| Formula | Case | Functional | Remark | Length of the newly formed Ga-Br bond in the product [Å] |
|---|---|---|---|---|
| GaP (110) surface, no adsorbates | etch step *GaBr + HBr(g) → *GaBr-Br + H (on 1 P), where Br is shared with Ga (HBr splitting its H-Br bond; once the site has reacted with 1 HBr), in-plane supercell area: 1.25 nm2 | r2SCAN+rVV10 | the product is barely a minimum | 2.53 |